With PBEsol+DMFT at 600 K with a fixed double counting, paramagnetic, we obtain for Ni₂Pd₂Pt [R3̄m] (double counting: fixed, bands: pbesol, kelvin: 600) a paramagnetic DMFT band gap of 0.0 eV, a correlation-induced mass enhancement calculated with DMFT of 1.93, a Sommerfeld parameter γ per f.u. in dynamical mean-field theory (DMFT) of 49.3 mJ/(mol K²), a largest PM-state long-lived site magnetic moment along one axis calculated with DMFT of 0.56 Bohr magnetons and a maximum root-mean-square z component of the instantaneous local moment in DMFT of 1.08 Bohr magnetons.